silicon, interstitial Cr, charge +1, spin 5/2, about Td symmetry, nucleus: Si with 4 Si at 2.35 to 2.42 Å and 1 Cr at 2.75 Å, 2.75 Å from the atom with the most spin, mean of 6 alike; DD-PBE0 on HSE06 geometries; net spin within the atom's Voronoi cell 0.064 electrons
alpha-quartz silica [P3_221], P substituting for O, charge 0, spin 1/2, about C1 symmetry, nucleus: P with 2 Si at 2.16 to 2.17 Å, part of the defect and with the most spin; r2SCAN on HSE06 geometries; net spin within the atom's Voronoi cell 0.784 electrons
monoclinic HfO2 [P21/c], Ru on Hf's site, charge 0, spin 1, about C1 symmetry, nucleus: Hf with 7 O at 2.04 to 2.22 Å, 3.16 Å from the atom with the most spin; r2SCAN on HSE06 geometries; net spin within the atom's Voronoi cell 0.002 electrons
4H-silicon carbide [P6_3mc], Ti substituting for Si, 4H polytype, charge -1, spin 1/2, on the quasi-cubic site of Si, about C1 symmetry, nucleus: C with 3 Si at 1.84 to 1.85 Å and 1 Ti at 2.12 Å, 2.12 Å from the atom with the most spin; r2SCAN on HSE06 geometries (remark: not fully relaxed; sensitive to the k-mesh); net spin within the atom's Voronoi cell 0.019 electrons